First-principles data

- N vacancy near the interface of SiO2 on Si3N4 (model 2), 0.0 Å into the a-Si3N4 from interface 1: HISS (remark: one site in one model; a metastable level in HSE06; the glass itself may hold the carrier; the defect moves or rebonds away from this site; its rebonding leaves an atom further out short of a bond; the same calculation in HSE06 missed its lab check) (+2/+1) charge transition level above the VBM of amorphous Si3N4 0.77 eV